First-principles data

Compound & System & Theory & Remark & Ga 2p chemical shift in binding energy, referenced to the average of all Ga sites in the defect-free film [eV] \\
\hline
amorphous InGaZnO4 of low density (5.24 g/cm³) & Ga atom (neighbours O at 1.85, 1.87, 1.96 and 2.11 Å; H at 1.61 Å; nearest metal Ga at 2.72 Å; 1.61 Å from the defect) at interstitial H (charge -1; as H on metal; nearest metals Ga at 1.6 Å, Ga at 1.8 Å, Ga at 2.6 Å, Zn at 2.7 Å and Zn at 3.4 Å) & HSE06 ΔSCF on r2SCAN geometries & not checked against measurements; a learned potential made the glass; usually not the lowest form at this charge; without the cell's charged background, about 0.2 eV higher per unit of positive charge & -0.30 \\
amorphous Ga-Zn-O with Ga:Zn = 5:1 & Ga atom (with a share of the trapped electrons; neighbours O at 1.91, 1.93 and 1.93 Å; nearest metal Zn at 2.54 Å; 1.61 Å from the defect) at an O vacancy (charge 0; the missing O was bonded to 2 Ga and 2 Zn; nearest metals Zn at 1.6 Å, Ga at 1.6 Å, Zn at 2.2 Å, Ga at 2.3 Å and Ga at 3.2 Å) & HSE06 ΔSCF on r2SCAN geometries & not checked against measurements; a learned potential made the glass & -0.69 \\
amorphous form of Ga$_2$O$_3$ & Ga atom (neighbours O at 1.87, 1.91, 1.94, 1.96 and 2.05 Å; nearest metal Ga at 2.93 Å; 2.72 Å from the defect) at interstitial H (charge +1; as a hydroxyl; nearest metals Ga at 2.4 Å, Ga at 2.5 Å, Ga at 2.5 Å, Ga at 2.7 Å and Ga at 2.8 Å) & HSE06 ΔSCF on r2SCAN geometries & not checked against measurements; a learned potential made the glass; without the cell's charged background, about 0.2 eV higher per unit of positive charge & 0.53 \\
amorphous phase of In-Ga-Zn-O with 4:1:1 cation stoichiometry & Ga atom (with a share of the trapped electrons; neighbours O at 1.88, 1.89 and 1.98 Å; nearest metal In at 2.66 Å; 1.42 Å from the defect) at an O vacancy (charge 0; the missing O was bonded to 1 In and 2 Ga; nearest metals Ga at 1.4 Å, In at 1.9 Å, Ga at 2.0 Å, In at 3.5 Å and In at 3.6 Å) & LAK ΔSCF on r2SCAN geometries & not checked against measurements; a learned potential made the glass & -0.41 \\